Simulation summary

At the DFT-r2SCAN level, Ba2NiRuO6 in #225 shows a density of 6.88 g/cm3, a formation energy ΔEcp relative to the most competing phases of 61 meV per atom, a cohesive energy of 5.20 eV/atom and an electronic density of states at the Fermi level N(EF) of 0.69 per eV per atom.

According to r2SCAN+rVV10, RbAuCl3 in #12 has a density of 4.49 g/cm3, a formation energy ΔEcp relative to the most competing phases of 25 meV per atom and a cohesive energy of 2.95 eV/atom.